Sn-doped tetragonal ZrO$_2$ (P42/nmc) with 6.25% of the cation sites substituted, Zr$_{30}$Sn$_2$O$_{64}$ SQS supercell, one configuration, matched to the polar phase's (111) plane at +2% biaxial strain, own lowest-energy orientation
functional: r2SCAN+rVV10
remark: not checked against measurements; the tetragonal cell is distorted, and is tetragonal only on average
average high-frequency dielectric constant ε$_∞$: 5.00

monoclinic (P21/c) HfO2 with Al on 6.25% of the cation sites and Mo on 3.12% of the cation sites, stress-free, one quasi-random Hf29Al2MoO64 cell
functional: DFT-r2SCAN
remark: not checked against measurements
average high-frequency dielectric constant ε$_∞$: 4.60

Pca2₁ ZrO$_2$ with Sr on 3.12% and Nb on 6.25% of the cation sites, cell and ions relaxed to zero stress, single Zr$_{29}$Nb$_2$SrO$_{64}$ SQS cell
functional: r2SCAN+rVV10
remark: not checked against measurements
average high-frequency dielectric constant ε$_∞$: 5.12

m-phase ZrO$_2$ (P21/c) containing calcium at 6.25% and tantalum at 12.5% of all cations, cell and ions relaxed to zero stress, single Zr$_{26}$Ta$_4$Ca$_2$O$_{64}$ SQS cell
functional: DFT-PBEsol
remark: not checked against measurements
average high-frequency dielectric constant ε$_∞$: 5.31

t-phase HfO$_2$ (space group P42/nmc) with 6.25 cation% Sc and 6.25 cation% P, cell and ions relaxed to zero stress, single Hf$_{28}$Sc$_2$P$_2$O$_{64}$ SQS cell
functional: DFT-HSE06
remark: not checked against measurements; the tetragonal cell is distorted, and is tetragonal only on average; the cell is held, and may deform if free
average high-frequency dielectric constant ε$_∞$: 4.30

HfO$_2$ with the monoclinic P21/c structure, Ho acceptors on 18.8% of the cation sublattice, O-site vacancies (4.69%) providing charge compensation, cell and ions relaxed to zero stress, single Hf$_{26}$Ho$_6$O$_{61}$ SQS cell
functional: r2SCAN+rVV10
remark: not checked against measurements
average high-frequency dielectric constant ε$_∞$: 4.41

t-phase HfO$_2$ (space group P42/nmc) with 3.12 cation% Sr and 6.25 cation% Ta, cell and ions relaxed to zero stress, single Hf$_{29}$Ta$_2$SrO$_{64}$ SQS cell
functional: DFT (LDA)
remark: not checked against measurements; the tetragonal cell is distorted, and is tetragonal only on average
average high-frequency dielectric constant ε$_∞$: 5.24

m-phase Hf$_{0.5}$Zr$_{0.5}$O$_2$ (P21/c) containing lanthanum at 3.12% and phosphorus at 3.12% of all cations, cell and ions relaxed to zero stress, single Hf$_{15}$Zr$_{15}$LaPO$_{64}$ SQS cell
functional: r2SCAN+rVV10
remark: not checked against measurements
average high-frequency dielectric constant ε$_∞$: 4.65

Pca2₁ HfO$_2$ with Ca on 6.25% and Ta on 12.5% of the cation sites, cell and ions relaxed to zero stress, single Hf$_{26}$Ta$_4$Ca$_2$O$_{64}$ SQS cell
functional: r2SCAN+rVV10
remark: not checked against measurements; the atoms moved further after the cell was relaxed, which leaves some stress
average high-frequency dielectric constant ε$_∞$: 4.79

oxygen-deficient, lanthanum-doped HfO$_2$ in the tetragonal P42/nmc structure (compensating vacancies on 1.56% of O sites, dopants on 6.25% of cation sites and filling one by one the adjacent cation layers stacked along b of the polar cell), unstrained Hf$_{30}$La$_2$O$_{63}$ supercell
functional: DFT-r2SCAN
remark: not checked against measurements; the tetragonal cell is distorted, and is tetragonal only on average
average high-frequency dielectric constant ε$_∞$: 4.70

ZrO$_2$ with the monoclinic P21/c structure, Pr acceptors on 12.5% of the cation sublattice, O-site vacancies (3.12%) providing charge compensation, cell and ions relaxed to zero stress, single Zr$_{28}$Pr$_4$O$_{62}$ SQS cell
functional: DFT-r2SCAN
remark: not checked against measurements
average high-frequency dielectric constant ε$_∞$: 4.74

Hf$_{0.5}$Zr$_{0.5}$O$_2$ in the tetragonal P42/nmc structure with La replacing 3.12% of the cations and H replacing 1.56% of the anions, cell and ions relaxed to zero stress, single Zr$_{16}$Hf$_{15}$LaO$_{63}$H SQS cell
functional: DFT-PBEsol
remark: not checked against measurements
average high-frequency dielectric constant ε$_∞$: 5.38